Compound, Symmetry, Case, Theory, Result
monoclinic LuVO4, C2/c, "Bi_V center, sublattice concentration 1/4", r²SCAN, lattice constant a 7.190 Å; lattice constant b 11.00 Å; lattice constant c 5.071 Å; mean distance from the doped site to its 4 nearest neighbours 1.994 Å; change in volume per atom 3.755 %
SnCl2, C2/m, -, rVV10, lattice constant a 12.39 Å; lattice constant b 4.195 Å; lattice constant c 9.611 Å
tetragonal Mg4Au3Ga, P4/mmm, "Sn_Ga center, sublattice concentration 1/4", r²SCAN, lattice constant a 3.245 Å; lattice constant c 13.81 Å; mean distance from the doped site to its 14 nearest neighbours 3.188 Å; change in volume per atom 1.990 %
orthorhombic YAlGeO5, Pbam, "Ga_Al center, sublattice concentration 1/4", r²SCAN, lattice constant a 7.257 Å; lattice constant b 8.364 Å; lattice constant c 5.638 Å; mean distance from the doped site to its 6 nearest neighbours 1.958 Å; change in volume per atom 1.028 %
monoclinic La2HfO5, C2/c, "Cl_O center (site 1 of 3), with 10% chlorine", HSE06, lattice constant a 11.79 Å; lattice constant b 5.675 Å; lattice constant c 8.388 Å; mean distance from the doped site to its 2 nearest neighbours 2.609 Å; change in volume per atom 7.339 %
cubic Hf4Ru7Ge6, Im-3m, "Nb_Hf center, sublattice concentration 1/8", r²SCAN, lattice constant a 8.093 Å; mean distance from the doped site to its 12 nearest neighbours 2.858 Å; change in volume per atom -0.439 %
monoclinic H2MnPCO6, C2/m, "Ni_Mn center, sublattice concentration 1/4", HSE06, lattice constant a 6.042 Å; lattice constant b 14.88 Å; lattice constant c 5.511 Å; mean distance from the doped site to its 6 nearest neighbours 2.123 Å; change in volume per atom -2.131 %
tetradymite-type Sb2SeTe2, R-3m, "As substituting for Sb, 3.85% As", HSE06+D3, lattice constant a 4.165 Å; lattice constant c 30.11 Å; mean distance from the doped site to its 6 nearest neighbours 2.901 Å; change in volume per atom -0.751 %